| compound | space group | system | method | result |
|---|---|---|---|---|
| trigonal Sn3S5Se | P3m1 | +2% uniaxial strain along [11-20], other dimensions held | PBE+D3(BJ) | average nearest-neighbour interatomic distance 2.597 Å; smallest first-neighbour distance of selenium 2.686 Å; first-shell Se bond distance (max.) 2.704 Å |
| trigonal WMo3Se2Te6 | P3m1 | +4.5% biaxial strain in the (0001) plane, other dimensions held | rev-vdW-DF2 | average nearest-neighbour interatomic distance 2.709 Å; smallest first-neighbour distance of molybdenum 2.613 Å; first-shell Mo bond distance (max.) 2.764 Å |
| rhombohedral LaYAl2O6 | R32 | -3% biaxial strain in the (10-10) plane, other dimensions held | PBEsol | average nearest-neighbour interatomic distance 1.947 Å |
| trigonal HfTiSe4 | P-3m1 | +3% uniaxial strain along [11-20], other dimensions held | r²SCAN+D3(BJ) | average nearest-neighbour interatomic distance 2.605 Å; smallest first-neighbour distance of selenium 2.568 Å; first-shell Se bond distance (max.) 2.662 Å |